Simulation summary

Crystal  Case  Method  Remark  Hf 4f7/2 core-electron binding energy (CEBE) from the adsorbate-free substrate's vacuum level on a scale anchored to one measured line [eV]
surface-hydroxylated m-HfO2(-111) (2.3 OH_t and 2.3 OH_br per nm²)  surface Hf atom (bonded to 6 O, and to Br of the adsorbate; 1.8 Å below the adsorbate-free surface's top heavy atom; one of 3 alike) beside reacted HfBr4 (split into Br3Hf (on Hf and O) and Br (on Hf)), θ = 0.76 nm⁻²  r2SCAN ΔSCF on r2SCAN+rVV10 geometries  its lab check passed, but had no case like this; its calibration, in a metal, may not carry over; other products may be lower; less sure for a transition metal in a compound  21.46